Computed values

Li2MnF4 (P4_322, No. 95) by r2SCAN+U shifted to the HSE06 gap → refractive index at long wavelengths 1.43, electronic permittivity 2.04, refractive index at 589 nm 1.44, birefringence at long wavelengths 0.001, birefringence at 589 nm 0.001, Abbe number 87
C8H22Br2Si3 (C2/c, No. 15) by r2SCAN+rVV10 shifted to the HSE06 gap → refractive index at long wavelengths 1.70, electronic permittivity 2.88, refractive index at 589 nm 1.73, birefringence at long wavelengths 0.097, birefringence at 589 nm 0.107, Abbe number 35
CsNp3O9 (P6/mmm) by r2SCAN shifted to the HSE06 gap → refractive index at long wavelengths 2.20, electronic permittivity 4.82, refractive index at 589 nm 2.34, birefringence at long wavelengths 0.074, birefringence at 589 nm 0.148, onset of direct absorption at 1 per μm 2.46 eV
Li2CaCeCl8 (P-1, No. 2) by r2SCAN+rVV10 shifted to the HSE06 gap → refractive index at long wavelengths 1.77, electronic permittivity 3.13, refractive index at 589 nm 1.84, birefringence at long wavelengths 0.085, birefringence at 589 nm 0.109, Abbe number 12
LaBi3O4Br4 (Amm2, No. 38) by r2SCAN shifted to the HSE06 gap + spin-orbit coupling → refractive index at long wavelengths 2.40, electronic permittivity 5.78, refractive index at 589 nm 2.54, birefringence at long wavelengths 0.192, birefringence at 589 nm 0.229, Abbe number 12
Cu3O2(AsO4) (Cmc21) by r2SCAN shifted to the HSE06 gap → refractive index at long wavelengths 2.25, electronic permittivity 5.08, refractive index at 589 nm 2.50, birefringence at long wavelengths 0.385, birefringence at 589 nm 0.471, onset of direct absorption at 1 per μm 2.73 eV
CuAuI2 (Pm, No. 6) by r2SCAN+rVV10 shifted to the HSE06 gap → refractive index at long wavelengths 2.53, electronic permittivity 6.40, refractive index at 589 nm 2.71, birefringence at long wavelengths 0.422, birefringence at 589 nm 0.575, onset of direct absorption at 1 per μm 1.13 eV
CaFe4(PO4)4 (P-1, No. 2) by r2SCAN+U shifted to the HSE06 gap → refractive index at long wavelengths 1.73, electronic permittivity 2.99, refractive index at 589 nm 1.77, birefringence at long wavelengths 0.055, birefringence at 589 nm 0.075, onset of direct absorption at 1 per μm 2.23 eV
ErTmF6 (Fm-3m, No. 225) by r2SCAN shifted to the HSE06 gap (remark: 4f levels left out) → refractive index at long wavelengths 1.36, electronic permittivity 1.86, refractive index at 589 nm 1.37, Abbe number 98, onset of direct absorption at 1 per μm 9.66 eV, calculated onset above band gap 0.38 eV
BaPb5S6 (C2/m, No. 12) by r2SCAN shifted to the HSE06 gap + spin-orbit coupling → refractive index at long wavelengths 3.50, electronic permittivity 12.3, refractive index at 589 nm 4.25, birefringence at long wavelengths 0.046, birefringence at 589 nm 0.217, onset of direct absorption at 1 per μm 1.28 eV
NbBO4 (I41/amd) by r2SCAN shifted to the HSE06 gap → refractive index at long wavelengths 2.23, electronic permittivity 4.99, refractive index at 589 nm 2.30, birefringence at long wavelengths 0.075, birefringence at 589 nm 0.068, Abbe number 27
KNa2BiBr6 (R3, No. 146) by r2SCAN+rVV10 shifted to the HSE06 gap → refractive index at long wavelengths 1.90, electronic permittivity 3.62, refractive index at 589 nm 1.98, birefringence at long wavelengths 0.004, birefringence at 589 nm 0.006, Abbe number 17
Li2BiSbSe4 (P2/m, No. 10) by r2SCAN shifted to the HSE06 gap → refractive index at long wavelengths 3.51, electronic permittivity 12.3, refractive index at 589 nm 4.51, birefringence at long wavelengths 0.172, birefringence at 589 nm 0.749, onset of direct absorption at 1 per μm 1.71 eV
KNaIrCl6 (P-31c) by r2SCAN+rVV10 shifted to the HSE06 gap → refractive index at long wavelengths 1.96, electronic permittivity 3.86, refractive index at 589 nm 1.81, birefringence at long wavelengths 0.058, birefringence at 589 nm 0.078, onset of direct absorption at 1 per μm 1.44 eV
ordered K0.5Na1.5USe3 (C2/m, No. 12) by r2SCAN+rVV10 shifted to the HSE06 gap → refractive index at long wavelengths 2.25, electronic permittivity 5.07, refractive index at 589 nm 2.39, birefringence at long wavelengths 0.188, birefringence at 589 nm 0.299, onset of direct absorption at 1 per μm 2.45 eV
AcCdPO (P4/nmm, No. 129) by r2SCAN shifted to the HSE06 gap → refractive index at long wavelengths 2.82, electronic permittivity 7.93, refractive index at 589 nm 3.21, birefringence at long wavelengths 0.116, birefringence at 589 nm 0.308, onset of direct absorption at 1 per μm 2.14 eV
RbTbIn2I6 (R3) by r2SCAN+rVV10 shifted to the HSE06 gap → refractive index at long wavelengths 2.12, electronic permittivity 4.51, refractive index at 589 nm 2.27, birefringence at long wavelengths 0.052, birefringence at 589 nm 0.079, Abbe number 9.5
BaAgSbSe3 (C2/c, No. 15) by r2SCAN+rVV10 shifted to the HSE06 gap → refractive index at long wavelengths 2.82, electronic permittivity 7.95, refractive index at 589 nm 3.32, birefringence at long wavelengths 0.221, birefringence at 589 nm 0.415, onset of direct absorption at 1 per μm 1.81 eV
Mg2ScCr3Se8 (R-3m) by r2SCAN shifted to the HSE06 gap → refractive index at long wavelengths 2.74, electronic permittivity 7.50, refractive index at 589 nm 3.25, birefringence at long wavelengths 0.031, birefringence at 589 nm 0.025, onset of direct absorption at 1 per μm 2.20 eV
TeSeI2 (Cm, No. 8) by r2SCAN shifted to the HSE06 gap + spin-orbit coupling → refractive index at long wavelengths 3.49, electronic permittivity 12.2, refractive index at 589 nm 4.25, birefringence at long wavelengths 0.560, birefringence at 589 nm 1.850, onset of direct absorption at 1 per μm 0.91 eV
P4O6S (P21/c) by r2SCAN+rVV10 shifted to the HSE06 gap → refractive index at long wavelengths 1.83, electronic permittivity 3.34, refractive index at 589 nm 1.87, birefringence at long wavelengths 0.137, birefringence at 589 nm 0.154, Abbe number 28
K3Y(AsO4)2 (P-3m1) by r2SCAN shifted to the HSE06 gap → refractive index at long wavelengths 1.66, electronic permittivity 2.76, refractive index at 589 nm 1.68, birefringence at long wavelengths 0.029, birefringence at 589 nm 0.030, Abbe number 55
FrAuH2 (R-3m, No. 166) by r2SCAN+rVV10 shifted to the HSE06 gap → refractive index at long wavelengths 2.00, electronic permittivity 4.02, refractive index at 589 nm 2.08, birefringence at long wavelengths 0.046, birefringence at 589 nm 0.041, Abbe number 19
CaTa2O6 (calcium metatantalate) (P4_2/mnm, No. 136) by r2SCAN shifted to the HSE06 gap → refractive index at long wavelengths 2.09, electronic permittivity 4.37, refractive index at 589 nm 2.14, birefringence at long wavelengths 0.031, birefringence at 589 nm 0.025, Abbe number 28